Calculated properties

r2SCAN+rVV10 shifted to the HSE06 gap gives CaAsSe3 (space group No. 1) a calculated absorption onset relative to the band gap of 0.25 eV, an E_onset (direct absorption, α = 10/μm) of 2.52 eV, a direct contribution to the absorption coefficient at 589 nm of 2.4 per μm and an ideal solar cell efficiency η (thickness L = 0.5 μm, direct absorption) of 20.9 %. r2SCAN shifted to the HSE06 gap predicts that Sr2Cu2ZnO2S2 (space group No. 139) has a calculated absorption onset relative to the band gap of 0.23 eV, an E_onset (direct absorption, α = 10/μm) of 3.82 eV, a direct contribution to the absorption coefficient at 589 nm of 0.00 per μm and an ideal solar cell efficiency η (thickness L = 0.5 μm, direct absorption) of 10.4 %.